Crystal & Case & Theory & Shortest Zn-Zn bond length in the cluster [Å] & Shortest adsorbate–Co(surface) distance [Å] & sum of the Bader charges of the cluster atoms [e] & net spin magnetisation of the cluster by Hirshfeld partitioning [Bohr magnetons] & Energy to detach the cluster from the support with its shape held frozen (positive if bound) [eV] \\
\hline
Zn_2 cluster adsorbed on Co(0001) & minimum-energy surface-parallel geometry & RPBE & 2.83 & 2.48 & 0.26 & 0.0 & 1.93 \\